First-principles data

* AuBr₄Cs₅ in No. 139, (100) facet, 10.2 Å thick: AM05 (remark: doubtful: it includes the strain energy of another functional's geometry) E_surf 0.17 J m⁻²